We ran DFT-PBEsol on Y$_4$As$_2$Se$_3$ [P-6m2] and found that its calculated bandgap is 0.00 eV.

We ran DFT (r2SCAN) on InAlP$_2$ [P-4m2] (at the lattice parameters of GaAlP$_2$) and found that its calculated bandgap is 1.69 eV. Measurements on Al0.5In0.5P (alloy, F-43m) find a smallest direct gap of 2.61 eV (film, 6e+17 carriers per cm³, p-type cladding layer in laser structure, photoreflectance).

When Sc$_2$InN$_3$ [C2/m] is calculated with r2SCAN+rVV10, the calculated bandgap is 1.21 eV.

We ran B3LYP on Ge$_3$Sc$_2$Se$_3$Te$_3$ [C2/m] (+1.6% uniaxial deformation along [001]) (remark: doubtful: the step to a band edge, which was taken from another method's bands, may not hold here) and found that its calculated bandgap is 1.35 eV.

We ran DFT-PBEsol on In$_2$GaPAs$_2$ [Imm2] (biaxially strained by +0.5% in the (100) plane) and found that its calculated bandgap is 0.00 eV.

We ran vdW-DF on AlCu3 [Pmm2] (on the lattice of NiCu3) and found that its calculated bandgap is 0.00 eV.

When Sn$_2$GeSi$_3$N$_8$ [Pm] is calculated with HSE06@PBE, the calculated bandgap is 3.30 eV.

We ran rev-vdW-DF2 on Ge$_2$SbAlTe$_5$ [P3m1] (at 1 GPa) and found that its calculated bandgap is 0.00 eV.